Simulation summary

Calculations on the (010) surface of V5Mn6Si [Cmmm] (18.0 Å film) with DFT (PBEsol) (remark: doubtful) yield a magnetic moment of 0.1 Bohr magnetons per atom.
Calculations on trigonal AgPdAl3 [No. 156] with PET-MAD-S 1.6 (machine-learned potential) yield a mean atomic volume of 17 Å^3/atom.
Calculations on the (010) surface of Ba2CaWO6 [C2/m] (5.9 Å film) with WC (remark: doubtful: it includes the strain energy of another functional's geometry) yield a surface formation energy of 1.0 J/m^2.
Calculations on neutral W on the Al site (W(Al)) (site 1 of 2) in trigonal WAlN2 [No. 156] (32-atom cell, from the pure elements) with PET-OMat-S (machine-learned potential) yield a formation enthalpy of 2.7 eV.
With r2SCAN meta-GGA, we obtain for tetragonal MoRh3Al2 [No. 123] a stiffness matrix element C33 of 366.5 GPa, a stiffness matrix element C44 of 158.4 GPa, a VRH Poisson's ratio of 0.259, a longitudinal sound velocity vl (polycrystalline) of 6.738 km s⁻¹, an aggregate shear-wave velocity VS of 3.845 km s⁻¹ and a Debye temperature (elastic) of 532.7 K.
Calculations on trigonal In6N3PAs2 [No. 157] with DFT (PBEsol) yield a lowest ω_opt(Γ) (< 0 if imaginary) of 50.26 cm-1.
With r2SCAN meta-GGA, we obtain for monoclinic BaRu2O8 [No. 12] a magnetic moment of 0.2 Bohr magnetons per atom.
With DFT (PBEsol), we obtain for a neutral Nb-site vacancy (V(Nb)) in orthorhombic TaNb2Mo2Si10 [No. 69] (45-atom cell, from the pure elements) a formation enthalpy of 4.4 eV.
Calculations on the rhombohedral SnGe4Se2Te3 (11-20) surface [No. 160] (6.2 Å film) with HSE06 hybrid DFT (remark: doubtful: the cell's symmetry or starting geometry may have kept it from a lower structure) yield a surface formation energy of 0.3 J/m^2.
With DFT (PBEsol), we obtain for tetragonal UPTe [No. 139] an a-axis length of 4.014 Å, a c-axis length of 16.50 Å, a ρ_calc of 9.909 g cm⁻³, a mean nearest-neighbour (NN) spacing of 2.838 Å and a shortest interatomic contact of 2.708 Å. In the lab, it shows a = 4.1, c = 17.026 Å (UGeTe type).
Calculations on In3PAs2 [Pm] with r2SCAN meta-GGA yield a polycrystalline shear modulus in the Voigt-Reuss-Hill approximation of 30.62 GPa, a Young's modulus (Voigt–Reuss–Hill average) of 78.75 GPa, a VRH Poisson's ratio of 0.286, a HV (empirical estimate) of 4.624 GPa, a longitudinal sound velocity vl (polycrystalline) of 4.398 km s⁻¹ and an aggregate shear-wave velocity VS of 2.408 km s⁻¹.
Calculations on Ag4CuIn [Amm2] with HSE06 hybrid DFT yield a calculated energy gap of 0.0 eV.
Calculations on substitutional Re on the Ta site (Re(Ta)) in orthorhombic CsB2TaO6 [No. 31] (1 in 4) with HSE06 hybrid DFT yield a net magnetic moment of the simulation cell (spin only) of 2 Bohr magnetons and a largest local spin magnetic moment μ_spin of 1.046 Bohr magnetons.
With DFT (PBEsol), we obtain for orthorhombic MgSbAs [No. 36] a density of electronic states g(E) within roughly 0.4 eV on either side of the Fermi level of 0.192 states/eV per atom and an alloy formation enthalpy from the Cmce parent compounds MgSb2 and MgAs2 of 13.43 meV atom⁻¹.
With r2SCAN meta-GGA, we obtain for the tetragonal Ti4Fe (101) surface [No. 87] (11.0 Å film) a surface formation energy of 2.3 J/m^2.
Calculations on the tetragonal TiRu2Ni3Al4 (110) surface [No. 99] (6.3 Å film) with HSE12s (remark: doubtful: it includes the strain energy of another functional's geometry) yield a surface formation energy of 2.1 J/m^2.
Calculations on the tetragonal Pd4Ag3Ga (100) surface [No. 139] (4.2 Å film) with DFT (PBEsol) yield a density of electronic states g(E) within roughly 0.2 eV on either side of the Fermi level of 0.206 states/eV per atom.
Calculations on the tetragonal V4N3 (100) surface [No. 139] (6.1 Å film) with HISS yield a workfunction of 3.1 eV.
Calculations on substitutional Fe on the Ge site (Fe(Ge)) in monoclinic Ti2GeO6 [No. 15] (1 in 4) with DFT-LDA yield a calculated largest energy gap near the Fermi level of 0.935 eV and a calculated energy of the lowest unoccupied state relative to the highest occupied state of 0.935 eV.
Calculations on the monoclinic Ca2BiF (001) surface [No. 14] (10.3 Å film) with r2SCAN+SOC yield a calculated energy gap of 1.5 eV.
Calculations on a neutral S vacancy (site 1 of 3) in Ag2SbBS4 [Pmn21] (32-atom cell) with r2SCAN meta-GGA yield a largest atomic shift in the host crystal of 1.075 Å.
Calculations on a (101) film of Ti2Pd (about 12 Å thick, with Bi for the outermost Ti) with DFT (PBEsol) yield a density of electronic states g(E) within roughly 0.2 eV on either side of the Fermi level of 0.793 states/eV per atom.
Calculations on substitutional Al on the B site (Al(B)) in tetragonal CuBO2 [No. 122] (1 in 10) with TASK yield a calculated largest energy gap near the Fermi level of 1.300 eV and a calculated energy of the lowest unoccupied state relative to the highest occupied state of 1.300 eV.
With HSE03, we obtain for Sr2NiCu3Si2 [P3m1] a density of electronic states g(E) within roughly 0.2 eV on either side of the Fermi level of 0.331 states/eV per atom.